Within r²SCAN+rVV10, Pca2₁ HfO2 with 6.25% Sn on the cation sites (stress-free, one quasi-random Hf30Sn2O64 cell, single domain, axis 1 the long one and 3 along the polarization as counted from fluorite) (remark: not checked against measurements) is found to have a C11 of 382 GPa, a C22 of 413 GPa, a C33 of 401 GPa, a C23 of 130 GPa, a C13 of 105 GPa and a C12 of 147 GPa.
Within HSE06 hybrid DFT, wurtzite GaN with Zn on 25% of the cation sites and Si on 25% of the cation sites (stress-free, one quasi-random Ga24Zn12Si12N48 cell, single domain) (remark: not checked against measurements) is found to have a C11 of 354 GPa, a C12 of 130 GPa, a C13 of 101 GPa, a C33 of 395 GPa and a C44 of 99 GPa.
Within HSE06 hybrid DFT, wurtzite GaN with Mg on 25% of the cation sites and Nb on 12.5% of the cation sites (stress-free, one quasi-random Ga30Mg12Nb6N48 cell, single domain) (remark: not checked against measurements) is found to have a C11 of 285 GPa, a C12 of 120 GPa, a C13 of 99 GPa, a C33 of 259 GPa and a C44 of 78 GPa.
Within DFT (PBEsol), Ba-doped polar orthorhombic ZrO2 (Pca2₁) with Ba on 3.12% of cation sites and charge-compensating vacancies on 1.56% of O sites ((111) film at +3% biaxial strain, one quasi-random Zr31BaO63 cell, single domain, axis 1 the long one and 3 along the polarization as counted from fluorite) (remark: not checked against measurements) is found to have a C11 of 216 GPa, a C22 of 312 GPa, a C33 of 320 GPa, a C23 of 91 GPa, a C13 of 51 GPa and a C12 of 69 GPa.
wurtzite Zn0.67Mg0.33O alloyed with Be at 8.33% of the cation sites (stress-free, one quasi-random Zn28Mg16Be4O48 cell, single domain) was studied in HSE06 hybrid DFT (remark: not checked against measurements), where its C11 equals 215 GPa, its C12 equals 115 GPa, its C13 equals 102 GPa, its C33 equals 203 GPa and its C44 equals 51 GPa.
wurtzite ZnO ((0001) film at 0% biaxial strain, single domain) was studied in r²SCAN+rVV10 (remark: not checked against measurements), where its C11 equals 211 GPa, its C12 equals 134 GPa, its C13 equals 119 GPa, its C33 equals 223 GPa and its C44 equals 36 GPa.
Within HSE06 hybrid DFT, GaN (wurtzite), Mg content 33.3% and Ta content 16.7% of cation sites (stress-free, one quasi-random Ga24Mg16Ta8N48 cell, single domain) (remark: not checked against measurements) is found to have a C11 of 262 GPa, a C12 of 116 GPa, a C13 of 96 GPa, a C33 of 199 GPa and a C44 of 77 GPa.
Be-doped polar orthorhombic ZrO2 (Pca2₁) with Be on 6.25% of cation sites and charge-compensating vacancies on 3.12% of O sites (stress-free, one quasi-random Zr30Be2O62 cell, single domain, axis 1 the long one and 3 along the polarization as counted from fluorite) was studied in r2SCAN meta-GGA (remark: not checked against measurements), where its C11 equals 319 GPa, its C22 equals 345 GPa, its C33 equals 347 GPa, its C23 equals 116 GPa, its C13 equals 94 GPa and its C12 equals 121 GPa.